Calculations on cerium-doped Hf$_{0.25}$Zr$_{0.75}$O$_{2}$, monoclinic P21/c polymorph, 3.12% cation-site doping (unstressed, disorder represented by a single Zr$_{24}$Hf$_{7}$CeO$_{64}$ quasirandom cell) with HSE06 (remark: not checked against measurements) yield a theoretical band gap (counting any defect levels) of 4.22 eV.
Calculations on cerium-doped HfO$_{2}$, monoclinic P21/c polymorph, 6.25% cation-site doping (Hf$_{30}$Ce$_{2}$O$_{64}$ SQS supercell, one configuration, matched to the polar phase's (111) plane at +2% biaxial strain, own lowest-energy orientation) with HSE06 on r²SCAN+rVV10 geometries (remark: not checked against measurements) yield a theoretical band gap (counting any defect levels) of 4.23 eV.
With LDA, we obtain for the polar Pca2₁ phase of HfO$_{2}$ with 6.25 cat.% Mg and compensating vacancies on 3.12% of O sites ((111)-oriented film at +2% biaxial strain, single Hf$_{30}$Mg$_{2}$O$_{62}$ special quasirandom structure) (remark: not checked against measurements) a theoretical band gap (counting any defect levels) of 3.91 eV.
Calculations on O-deficient, Ca-doped monoclinic Hf$_{0.5}$Zr$_{0.5}$O$_{2}$ (P21/c), 3.12% of cation sites holding Ca and 1.56% of O sites empty for charge neutrality (Zr$_{16}$Hf$_{15}$CaO$_{63}$ SQS supercell, one configuration, matched to the polar phase's (001) plane at +2% biaxial strain, own lowest-energy orientation) with r²SCAN+rVV10 (remark: not checked against measurements) yield a theoretical band gap (counting any defect levels) of 4.20 eV.
With HSE06 on r²SCAN+rVV10 geometries, we obtain for a 6-layer stack of H-MoTe2 in AbA BcB AbA BcB AbA BcB stacking (site order: bottom to top, uppercase = anion) (remark: not checked against measurements) a theoretical band gap of 1.32 eV.
Calculations on Si-doped tetragonal HfO$_{2}$ (P42/nmc) with 6.25% of the cation sites substituted (Hf$_{30}$Si$_{2}$O$_{64}$ SQS supercell, one configuration, matched to the polar phase's (001) plane at -1% biaxial strain, own lowest-energy orientation) with HSE06 on r²SCAN+rVV10 geometries (remark: not checked against measurements; the tetragonal cell is distorted, and is tetragonal only on average) yield a theoretical band gap (counting any defect levels) of 6.15 eV.
Calculations on yttrium- and scandium-doped Pca2_1 HfO$_{2}$ with the two dopants on 6.25% and 6.25% of the cation sites respectively and 3.12% of the O sites vacant for charge compensation (fully relaxed, one Hf$_{28}$Y$_{2}$Sc$_{2}$O$_{62}$ SQS, uniform switching through the tetragonal P4_2/nmc structure) with HSE06 on r²SCAN+rVV10 geometries yield a theoretical band gap (at the transition state) of 5.71 eV.
Calculations on O-deficient, Sc-doped monoclinic ZrO$_{2}$ (P21/c), 6.25% of cation sites holding Sc and 1.56% of O sites empty for charge neutrality (unstressed, disorder represented by a single Zr$_{30}$Sc$_{2}$O$_{63}$ quasirandom cell) with r²SCAN+rVV10 (remark: not checked against measurements) yield a theoretical band gap (counting any defect levels) of 3.83 eV.
With HSE06 on r²SCAN+rVV10 geometries, we obtain for Sc-doped polar orthorhombic (Pca2_1) Hf$_{0.5}$Zr$_{0.5}$O$_{2}$ with Sc on 6.25% of cation sites, compensating vacancies on 1.56% and uncompensated vacancies on 3.12% of the O sites (0 GPa, one Hf$_{15}$Zr$_{15}$Sc$_{2}$O$_{61}$ quasirandom supercell, spatially uniform +P to −P switching, cross-plane oxygen motion through Pbcm) a theoretical band gap (at the transition state) of 1.68 eV.
Calculations on the anatase polymorph of TiO$_{2}$ with substitution of 1 Ti by P and 1 O by N in every 8 formula units (most favorable arrangement found, P1 symmetry, no external stress) with DD-PBE0 on r²SCAN+rVV10 geometries (remark: not checked against measurements) yield a theoretical band gap of 3.45 eV.
With HSE06 on r²SCAN+rVV10 geometries, we obtain for the polar Pca2₁ phase of ZrO$_{2}$ with 6.25 cat.% Y and compensating vacancies on 1.56% of O sites (biaxially strained (-1%) (111) film, single Zr$_{30}$Y$_{2}$O$_{63}$ SQS, coherent polarization reversal through the tetragonal structure) a theoretical band gap (at the transition state) of 5.16 eV.
Calculations on wurtzite AlN alloyed with Ca and Zr at 8.33% and 8.33% of the cation sites, respectively ((0001)-oriented film at +1% biaxial strain, single Al$_{40}$Ca$_{4}$Zr$_{4}$N$_{48}$ special quasirandom structure) with HSE06 on r²SCAN+rVV10 geometries (remark: this method missed its lab check) yield a theoretical band gap (counting any defect levels) of 3.45 eV.
Calculations on a 180° domain wall on the (100) plane of Pca2_1 Hf$_{0.5}$Zr$_{0.5}$O$_{2}$ (with the tetragonal pattern kept and the polar layers in register, cations ordered in planes that alternate along c) with r²SCAN+rVV10 (remark: not checked against measurements) yield a theoretical band gap (of a single domain, on the supercell's k-mesh) of 4.51 eV, a theoretical band gap (with the walls, on the supercell's k-mesh) of 4.21 eV, an upward shift of the valence band top from its single-domain position of 0.17 eV and a CBM shift with respect to the single domain of -0.12 eV.
With HSE06 on r²SCAN+rVV10 geometries, we obtain for polar orthorhombic (Pca21) ZrO2 with Y on 6.25% of the cation sites, compensating vacancies on 1.56% of the O sites and uncompensated vacancies on 3.12% of the O sites (stress-free, one quasi-random Zr30Y2O61 cell, uniform polarization reversal through the tetragonal structure) a theoretical band gap (at the transition state) of 1.64 eV.
With PBEsol, we obtain for aluminum- and gadolinium-doped Pca2_1 ZrO$_{2}$ with the two dopants on 3.12% and 3.12% of the cation sites respectively and 1.56% of the O sites vacant for charge compensation (unstressed, disorder represented by a single Zr$_{30}$AlGdO$_{63}$ quasirandom cell) (remark: not checked against measurements; 4f levels left out) a theoretical band gap (counting any defect levels) of 3.61 eV.
Calculations on a 3-layer stack of InSe in AbbA BccB CaaC stacking (sites lettered from the bottom, anions in capitals) with LDA (remark: not checked against measurements) yield a theoretical band gap of 0.81 eV.